DFT results

| Compound | Symmetry | Case | Functional | Energy of adsorption of CO from the D4-corrected HSE06 hybrid functional [eV] |
|---|---|---|---|---|
| MgRu₂Si | Fm3̄m | (110) facet | the study of adsorption in HSE06+D4 (starting from r2SCAN's structures) | -2.825 |
| CsCl-type RuAl | - | (110) facet | the study of adsorption in HSE06+D4 (starting from r2SCAN's structures) | -2.583 |